In7Pb5 [Pmm2], +1.5% biaxial strain in the (001) plane by HSE06 => N(E) within ~0.4 eV of E_F 0.432 states/eV per atom, average of the two in-plane principal stresses (tension taken as positive) 0.540 GPa
Co9B2Ge4 [I-42m], +1.5% uniaxial strain along [001] by r2SCAN => N(E) within ~0.4 eV of E_F 0.611 states/eV per atom, spin polarization P close to the Fermi level -31.14 %, maximum local spin moment 0.934 μB, E(ε) − E(0) 1.807 meV per atom, uniaxial normal stress (compression negative) 3.325 GPa
Ti6MoCu [Pmmm] by r²SCAN+SOC => N(E) within ~0.4 eV of E_F 1.276 states/eV per atom, energy relative to the I4/mmm ordering 3.471 meV per atom
In6AlSb6As [R3m], at 2 GPa by PBEsol => N(E) within ~0.4 eV of E_F 0.060 states/eV per atom
Pt2CoPdNi4Si4 [Amm2], +1% biaxial strain in the (001) plane by PBEsol => N(E) within ~0.4 eV of E_F 0.377 states/eV per atom, E(ε) − E(0) 2.456 meV per atom, average of the two in-plane principal stresses (tension taken as positive) 3.157 GPa
MnFePtCo [Imm2], -2.4% uniaxial strain along [100] by HSE12s (remark: doubtful: it relaxed to a cell whose proportions differ from the given one's by over 8%) => N(E) within ~0.4 eV of E_F 0.322 states/eV per atom, maximum local spin moment 4.455 μB, E(ε) − E(0) 6.346 meV per atom, uniaxial normal stress (compression negative) -3.461 GPa
ordered ReSnS3.5Se0.5 [P3m1] by r²SCAN+rVV10 => N(E) within ~0.4 eV of E_F 0.279 states/eV per atom, spin polarization P close to the Fermi level -3.86 %, shear modulus (VRH average) 24.00 GPa, Young's modulus (Voigt–Reuss–Hill average) 57.81 GPa, c11 120.6 GPa, c12 20.85 GPa
Ti2NbMoS8 [Pmm2], -1% uniaxial strain along [100] by r²SCAN+rVV10 => N(E) within ~0.4 eV of E_F 0.371 states/eV per atom, E(ε) − E(0) 1.148 meV per atom, uniaxial normal stress (compression negative) -1.740 GPa
NbFePd4 [Cmmm] by HSE06 => N(E) within ~0.4 eV of E_F 0.455 states/eV per atom, maximum local spin moment 3.325 μB
TiNb11 [Cmmm], -1% uniaxial strain along [100] by HSE06 => N(E) within ~0.4 eV of E_F 1.173 states/eV per atom
TaTiCo2 [Pmmm], P4/mmm order by rSCAN => N(E) within ~0.4 eV of E_F 1.336 states/eV per atom
Ta5Nb5Mn2 [Pmmm] by rSCAN => N(E) within ~0.4 eV of E_F 0.984 states/eV per atom
Hf4NbFe5 [P4/mmm], spins alternating (110) planes by MGGAC => N(E) within ~0.4 eV of E_F 0.474 states/eV per atom, maximum local spin moment 1.016 μB
SrCa2Cu9 [R-3m] by WC => N(E) within ~0.4 eV of E_F 0.442 states/eV per atom
ordered Sn0.75Si0.75Ge0.5C [P3m1] by r²SCAN+rVV10 => N(E) within ~0.4 eV of E_F 0.123 states/eV per atom
V4Pd5Pt3 [C2], +1.5% biaxial strain in the (001) plane by LDA => N(E) within ~0.4 eV of E_F 0.835 states/eV per atom
YCo2Si2 [Fmmm], on the lattice of UCo2Si2 by PBEsol+SOC => N(E) within ~0.4 eV of E_F 0.631 states/eV per atom
RuWMoO8 [Cm], +1.5% biaxial strain in the (100) plane by PBEsol => N(E) within ~0.4 eV of E_F 0.247 states/eV per atom, average of the two in-plane principal stresses (tension taken as positive) 6.881 GPa
ordered Mg0.25Cd0.75Se [P2_1/m], on the lattice of MgCd3S4 by optPBE-vdW => N(E) within ~0.4 eV of E_F 0.190 states/eV per atom
ordered In0.5Al0.5Se0.25S0.75 [C2/m], C2/m order with 60% unlike pairs by r2SCAN => N(E) within ~0.4 eV of E_F 0.069 states/eV per atom, energy measured from that of the Cm ordering with an unlike-pair fraction of 40% -5.711 meV per atom
Ta2WZrSe8 [P-6m2] by LDA => N(E) within ~0.4 eV of E_F 0.458 states/eV per atom
Sc5Sb3S [P63/mcm] by r2SCAN => N(E) within ~0.4 eV of E_F 0.680 states/eV per atom
CaCu2O3 [Pmmn], +3% uniaxial strain along [100] by HSE06 => N(E) within ~0.4 eV of E_F 0.205 states/eV per atom, E(ε) − E(0) 5.367 meV per atom, uniaxial normal stress (compression negative) 4.612 GPa
Ag2CuNTe4 [I-4] by HSE06 => N(E) within ~0.4 eV of E_F 0.229 states/eV per atom
TiPdGe [Pnma], at 5 GPa by OFR2 => N(E) within ~0.4 eV of E_F 0.417 states/eV per atom
Sc2CoNiZn2 [Pmma] by WC => N(E) within ~0.4 eV of E_F 0.857 states/eV per atom
AgC2S2O6F6 [P-1] by rev-vdW-DF2 => N(E) within ~0.4 eV of E_F 0.147 states/eV per atom
ScIn2SiS2 [C2/c], at 2 GPa by r2SCAN => N(E) within ~0.4 eV of E_F 0.255 states/eV per atom
YZnPb [P6_3/mmc], -1.5% biaxial strain in the (11-20) plane by r²SCAN+rVV10+SOC => N(E) within ~0.4 eV of E_F 0.169 states/eV per atom, E(ε) − E(0) 4.368 meV per atom, average of the two in-plane principal stresses (tension taken as positive) -2.030 GPa
TiNb3S8 [P-3m1], -3% biaxial strain in the (0001) plane, other dimensions held by SOGGA11 => N(E) within ~0.4 eV of E_F 0.442 states/eV per atom
MnAl2 [P4/mmm] by PBEsol => N(E) within ~0.4 eV of E_F 0.644 states/eV per atom, spin polarization P close to the Fermi level 0.48 %, maximum local spin moment 1.346 μB, spin-orbit-induced magnetic anisotropy energy (positive for an easy axis) -0.080 meV per atom, K_MCA (> 0 for an easy axis) -0.819 MJ/m³, orbital contribution to the magnetic moment of the most magnetic element 0.019 μB
NbW3SSe7 [P3m1] by LAK => N(E) within ~0.4 eV of E_F 0.216 states/eV per atom